At the rev-vdW-DF2//r2SCAN+rVV10 level, the etch step (*Si)2SiBr2 + Br(g) → (*Si)SiBr3 + *Si• (Br• breaking the Si-Si back bond; once the site has reacted with 1 HBr) on Si(111) with one H on each top Si atom (simulation cell with a 1.15 nm² cross-section parallel to the surface) (remark: not checked against measurements; without the halogen atom's spin-orbit coupling) shows an adsorption energy of the unreacted molecule (negative = exothermic) of -0.57 eV.

According to RPBE//r2SCAN+rVV10, the etch step (*O)3SiF + H2O(g) → (*O)2SiF(OH) + *OH (H2O breaking the Si-O back bond) on a-SiO$_2$ surface, OH coverage 4.1 nm⁻² (site with one Si atom initially bonded to one F (1.58 Å) and three O (1.60, 1.61, 1.64 Å), 1.45 nm² surface cell) (remark: not checked against measurements; one patch of a glass that a learned potential made; one site of one small amorphous model; the reference surface relaxed to a lower form; the surface is metastable, as it has a lower form) has an adsorption energy of the unreacted molecule (negative = exothermic) of -0.28 eV, an E(product) − E(separated reactants) of -1.29 eV and an E$_{rxn}$ at the lowest-energy site found, separated reactants → product of -1.39 eV.